Crystal  Space group  Case  Method  Result
Mg2CdZn2Se5 (11-20)  R3m, rhombohedral  film 6.2 angstroms in thickness  HISS  calculated minimum direct band gap 3.345 eV
Pb2HgS3  C2/m  (001) surface, 12.0 Å film  mTASK  calculated band-gap energy 1.60 eV
Ag4Cu  C2/m, monoclinic  neutral silver-site vacancy (V_Ag), simulation box of 30 atoms  DFT (LDA)  density of states within about 0.4 eV of the Fermi energy 0.276 states/eV per atom
Pb3Sn2Se5  -  thin film exposing the (010) face, film thickness ~9 Å, {100}-oriented with respect to the parent cubic axes, Mg in place of the outermost Sn  hybrid DFT (HSE06)  calculated minimum direct band gap 0.896 eV